LDA run on ZrCl4 (P2/c), -2% uniaxial strain along [100] (remark: doubtful) finished: harmonic mean of the directional hole effective masses = 1.762 mₑ
GGA-PBE run on CaF2 (Pnma) finished: harmonic mean of the directional hole effective masses = 2.345 mₑ
LDA run on ordered Cd0.4Zn0.6Te (No. 160) finished: harmonic mean of the directional hole effective masses = 0.192 mₑ
r²SCAN run on pretulite (scandium orthophosphate), uniaxially strained by -0.75% along [110] (remark: doubtful) finished: harmonic mean of the directional hole effective masses = 2.409 mₑ